Calculated properties

CH3CH(CH3)OH adsorbed on Ni(111) was studied in rev-vdW-DF2, where its nearest-neighbour O_ads–Ni_surf distance equals 2.10 Å, its maximum C-C bond length within the adsorbate equals 1.52 Å and its intra-adsorbate C–O bond length equals 1.47 Å.